r2SCAN run on orthorhombic Ba2Pt5Ga4 [Fmmm, #69], neutral vacancy on the Ba sublattice (V_Ba), supercell of 33 atoms finished: average DOS within approximately ±0.4 eV of the Fermi level = 0.342 states/eV per atom
TASK run on tetragonal Ta2Ru3In [P4/mmm, #123] finished: average DOS within approximately ±0.4 eV of the Fermi level = 0.715 states/eV per atom
AM05 run on Ti2ZnN [P63/mmc], Hg substituting for Zn, 25% Hg finished: average DOS within approximately ±0.4 eV of the Fermi level = 0.546 states/eV per atom
r2SCAN run on D019 Ti3In [P63/mmc], Pt substituting for In, 1 in 6 finished: average DOS within approximately ±0.4 eV of the Fermi level = 1.199 states/eV per atom